At the optB88-vdW//r2SCAN+rVV10 level, the reaction [C2H3O2]* + Ru(C6H6)(chd) → [C2H3O2]Ru(C6H6)* + chd (Ru(C6H6)(chd) = (benzene)(1,3-cyclohexadiene)ruthenium) at a full inhibitor layer of acetic acid (bound by AcOH → C2H3O2* + ½ H2; 7.6 per nm²) on bare Ru(0001) (1.57 nm² cell) (remark: not checked against measurements) shows a reaction energy (from the separated reactants to the separated products) of 2.71 eV. At the r2SCAN+rVV10//rev-vdW-DF2 level, the reaction CH3CH(CH3)OH* → CH3C(CH3)OH* + H* on Cu(111) (remark: not checked against measurements) shows a reaction energy (each species adsorbed separately) of 0.82 eV. At the r2SCAN+rVV10//rev-vdW-DF2 level, the reaction CH2C(CH)OH* → CH2C(CH)O* + H* on Ni(111) (remark: not checked against measurements) shows a reaction energy (each species adsorbed separately) of -0.03 eV. At the r2SCAN+rVV10 level, the reaction MoOCl4 → MoOCl3* + Cl* on Cu₂O(100) with 5.6 bridging OH per 100 Å² (model for the native oxide on copper) (1.43 nm² supercell) (remark: not checked against measurements) shows a reaction energy (from the separated reactants to the adsorbed products) of -2.33 eV. According to RPBE//rev-vdW-DF2, TaHBr₄(a) → TaBr₄(a) + H(a) on the Al-terminated (110) face of Al₃Ta (remark: this method puts whole depositions too far uphill) has a reaction energy (each species adsorbed separately) of 0.06 eV. At the rev-vdW-DF2//r2SCAN+rVV10 level, the etch step F2(g) → F (on a further Si) + F (on the site's own Si), with the surface's Ge-Si (the named bond) parted (the first reaction of F2 near the Si-Ge back bond of (*Ge)2(*GeH)SiH) on H-terminated Si₀.₅Ge₀.₅(100)-(2×1) with one H per dimer atom (at a site with one Ge that starts bonded to Si at 2.39, Si at 2.40, Si at 2.44 and Ge at 2.45 Å, 1.22 nm² cell) (remark: not checked against measurements; one random arrangement of the alloy) shows a reaction energy (from the separated reactants to the product) of -5.71 eV. At the r2SCAN+rVV10//rev-vdW-DF2 level, the reaction C2* → 2 C* on Ru/Si-terminated CsCl-type RuSi(110) (remark: not checked against measurements) shows a reaction energy (each species adsorbed separately) of -0.17 eV. According to rev-vdW-DF2, the IrF₂ + H → IrF + HF reaction with all species adsorbed on Ir(211) (remark: this method puts whole depositions too far uphill) has a reaction energy (each species adsorbed separately) of 0.04 eV. At the r2SCAN+rVV10 level, the reaction N-H* + Ru(dmpd)2 → N-Ru(dmpd)* + Hdmpd (Ru(dmpd)2 = bis(2,4-dimethylpentadienyl)ruthenium) on AlN(0001) with a mixed 3:1 NH₂:NH₃ termination, one group on every top Al atom (1.00 nm² supercell) (remark: not checked against measurements; the polar slab has an unscreened field) shows a reaction energy (from the separated reactants to the adsorbed products) of 1.58 eV, a reaction energy (from the separated reactants to the separated products) of 3.11 eV, a reaction energy (from the separated reactants to the separated products, with the surface annealed) of -0.02 eV and a desorption energy of the gaseous product of 1.53 eV. According to r2SCAN+rVV10, the reaction Si-O + H2O → Si-OH + H-O of one molecule with one Si-O bond in carbon-doped oxide (SiCOH) with two CH3 for every three Si (amorphous Si₂₇C₁₈O₄₅H₅₄ model) (for one 1.61 Å Si–O bond chosen for its low-energy transition state, attacked Si coordinated by 4 O, leaving O by 2 Si, Si–O–Si angle 133°) (remark: this method missed its lab check on reaction energies; the glass is a bond-switching model) has a reaction energy (from the free gas and the empty glass, negative if favourable) of -0.18 eV. According to rev-vdW-DF2//r2SCAN+rVV10, the reaction AsH3(g) → AsH2* + H* (dissociative adsorption; AsH2 goes to the Ga atom and H to the Ge atom) at the two atoms of one dimer (bare Ge and bare Ga) on clean Ge(001)-(2×1) (2.56 nm² surface cell) (remark: not checked against measurements) has a reaction energy (from the separated reactants to the product) of -1.01 eV. At the optB88-vdW//rev-vdW-DF2 level, the reaction SiH3* → SiH2* + H* on Mo(110) (remark: not checked against measurements) shows a reaction energy (each species adsorbed separately) of -0.39 eV. At the HSE06-D3(BJ)//r2SCAN+rVV10 level, the reaction HfCpCl3 → Hf(C5H5)Cl2* + Cl* (opening one of the surface's Si-Si bonds; HfCpCl3 = trichloro(cyclopentadienyl)hafnium) on Si(100)-(2×1), with one H on each dimer atom (1.18 nm² cell) (remark: not checked against measurements) shows a reaction energy (from the separated reactants to the adsorbed products) of 0.22 eV. According to RPBE//rev-vdW-DF2, the reaction NbCl* → Nb* + Cl* on Si-terminated NbSi2(10-12) (remark: this method puts whole depositions too far uphill; the surface itself rearranges) has a reaction energy (each species adsorbed separately) of 1.02 eV. According to rev-vdW-DF2//r2SCAN+rVV10, the reaction O-H* + MoCl5 → O-MoCl4* + HCl at a full inhibitor layer of butylphosphonic acid (bound by BuPO3H2 + OH* → PC4H10O3* + H2O; 3.3 per nm²) on amorphous HfO₂ surface bearing 6.7 OH groups per nm² (1.19 nm² supercell) (remark: not checked against measurements; one patch of a glass that a learned potential made) has a reaction energy (from the separated reactants to the adsorbed products) of -0.12 eV. At the optB88-vdW//rev-vdW-DF2 level, CH₂CHCH₂* → CH₂CHCH* + H* on Al/Ni-terminated NiAl(110) (remark: not checked against measurements) shows a reaction energy (each species adsorbed separately) of 0.27 eV. At the RPBE//rev-vdW-DF2 level, the reaction cyclo[CH2CHCHCHCHCH]* → C6H6* + H* on Rh(211) (remark: not checked against measurements) shows a reaction energy (each species adsorbed separately) of -0.49 eV. According to r2SCAN+rVV10//rev-vdW-DF2, AlH₂F* → AlH₂* + F* on W(110) (remark: this method puts whole depositions too far uphill) has a reaction energy (each species adsorbed separately) of 1.05 eV. According to rev-vdW-DF2, the dissociation of SiH₃N(CH₃)₂* into SiH₂N(CH₃)₂* and H* on Si-terminated hexagonal MoSi₂(101̄1) (remark: not checked against measurements; the surface itself rearranges) has a reaction energy (each species adsorbed separately) of -1.31 eV. According to optB88-vdW//rev-vdW-DF2, B2* -> 2 B* on Si-terminated TaSi₂(101̄2) (remark: not checked against measurements) has a reaction energy (each species adsorbed separately) of -0.34 eV. At the rev-vdW-DF2//r2SCAN+rVV10 level, the reaction pyridine → C5H4N* + H* (by C-H scission) on a-WO₃ with 4.1 OH/nm² (W native oxide model) (1.46 nm² supercell) (remark: not checked against measurements; one patch of a glass that a learned potential made) shows a reaction energy (from the separated reactants to the adsorbed products) of 0.47 eV. According to RPBE//rev-vdW-DF2, the reaction Mo(N(CH3)2)4* → Mo(CH3NCH2)(N(CH3)2)3* + H* on Mo/N-terminated β-Mo2N(001) (remark: this method puts whole depositions too far uphill) has a reaction energy (each species adsorbed separately) of -0.24 eV. At the rev-vdW-DF2//r2SCAN+rVV10 level, the reaction O-H* + SiH3(NiPr2) → O-SiH3* + HNiPr2 (SiH3(NiPr2) = (diisopropylamino)silane) on amorphous SiO₂ surface bearing 4.1 OH groups per nm² (1.45 nm² supercell) (remark: not checked against measurements; one patch of a glass that a learned potential made; the reference surface relaxed to a lower form; the slab has a lower form) shows a reaction energy (from the separated reactants to the adsorbed products) of -1.05 eV, a reaction energy (from the separated reactants to the separated products) of -0.66 eV and a desorption energy of the gaseous product of 0.38 eV. According to r2SCAN+rVV10//rev-vdW-DF2, the reaction of Al(CH₃CH(CH₂)CH₃)3* with CuCl* to form Al(CH₃CH(CH₂)CH₃)3Cl* and Cu* on aluminum-terminated θ-CuAl₂(001) (remark: this method puts whole depositions too far uphill; the surface itself rearranges) has a reaction energy (each species adsorbed separately) of -0.13 eV. According to rev-vdW-DF2//r2SCAN+rVV10, the reaction GeH3* → GeH2* + H* (decomposition of an adsorbed fragment; the group's H moves to a surface Si atom that is three or more bonds from its site, and its Ge atom bonds to a surface P atom that is two bonds from its site) at the two atoms of one dimer (Si-GeH3 and Si-H) on otherwise clean Si(001)-2×1, with one P atom in the nearest like top site that isn't bonded to the site (2.36 nm² cell) (remark: not checked against measurements; a bare dimer is flat rather than buckled in some state) has a reaction energy of -0.21 eV and a reaction energy (to the product, at the best site found) of -0.91 eV. According to r2SCAN+rVV10//rev-vdW-DF2, B2(ads) → 2 B(ads) on mixed-terminated (Al/Sc) Al₃Sc(111) (remark: not checked against measurements; the surface itself rearranges; an adsorbed atom has sunk below the surface) has a reaction energy (each species adsorbed separately) of 0.91 eV. According to RPBE//rev-vdW-DF2, the reaction PtCl2* → PtCl* + Cl* on Si-terminated PtSi(011) (axes b < a < c) (remark: this method puts whole depositions too far uphill) has a reaction energy (each species adsorbed separately) of -0.72 eV. At the ωB97M-V//r2SCAN+rVV10 level, the reaction O-H* + ZrCp(NMe2)3 → O-Zr(NMe2)3* + CpH (first ligand exchange) on hydroxylated (1̄11) surface of monoclinic ZrO₂, bearing 4.5 bridging OH groups per square nanometre (1.33 nm² surface cell) (remark: not checked against measurements) shows a reaction energy (from the separated reactants to the separated products) of -2.43 eV, a reaction energy (from the separated reactants to the adsorbed products, before desorption) of -3.20 eV and a desorption energy of the gaseous product of 0.77 eV. According to r2SCAN+rVV10, the reaction [C2H5O]* + Mo(PhEt)2 → [C2H5O]Mo(PhEt)* + PhEt (Mo(PhEt)2 = bis(ethylbenzene)molybdenum) at a full inhibitor layer of ethanol (bound by EtOH + OH* → C2H5O* + H2O; 5.4 per nm²) on amorphous Al₂O₃ surface bearing 7.2 OH groups per nm² (1.11 nm² supercell) (remark: not checked against measurements; one patch of a glass that a learned potential made; the separated products may be too high; the slab has a lower form) has a reaction energy (from the separated reactants to the separated products) of 2.13 eV. According to optB88-vdW//rev-vdW-DF2, the reaction Ru(C6H6)(chd)* → Ru(cyclo[CCHCHCHCHCH])(chd)* + H* on Al-terminated RuAl(100) (chd: 1,3-cyclohexadiene) (remark: this method puts whole depositions too far uphill) has a reaction energy (each species adsorbed separately) of -2.16 eV. At the rev-vdW-DF2 level, the reaction Ir(CH2CHCH2)2* → Ir(CH2CHCH2)(CH2CCH2)* + H* on Si-terminated IrSi(011) (axes b < a < c) (remark: this method puts whole depositions too far uphill) shows a reaction energy (each species adsorbed separately) of -0.31 eV. At the PBE0-D3(BJ) on r2SCAN+rVV10 geometries level, the reaction As-Se + H2O → As-OH + H-Se of one molecule with one As-Se bond in As₂Se₃ (amorphous) (one bond selected for low TS and product energies, r = 2.4 Å, CN(attacked As) = 3 Se, CN(leaving Se) = 2 As, angle at the leaving atom 86°) (remark: the same calculation in r2SCAN+rVV10 missed its lab check on reaction energies; a learned potential made the glass; the molecule falls apart with next to no barrier) shows a reaction energy (from the free gas and the empty glass, negative if favourable) of 0.34 eV.